DFT results

Task: estimate the r²SCAN+rVV10 result for Cs4PtAu3 in C2/m.
Answer: optical transmission window width above the lowest-energy plasmon 0.00 eV, hyperbolic window width ΔE 1.08 eV, chroma 4, CIELAB lightness 59, a* value 3 and CIE b* 2

Task: estimate the r²SCAN+rVV10 result for NbInHg₂F₆ in R3, No. 146.
Answer: optical transmission window width above the lowest-energy plasmon 1.77 eV, hyperbolic window width ΔE 1.59 eV, chroma 7, CIELAB lightness 75, a* value 7 and CIE b* 2